formula, case, functional, remark, "κL (300 K, defect IFC perturbation only) [W/m-K]"
beta-silicon carbide, "carbon-site arsenic (As_{C}), 1×10²⁰ cm⁻³ of defects in the +1 charge state, neglecting phonon-carrier scattering", HSE06 (partly with r2SCAN force constants) + T-matrix and Boltzmann transport, the same calculation in r2SCAN missed its lab check on dopants that give free carriers; the defect's scattering is probably a little low; may not be converged in the phonon mesh, 376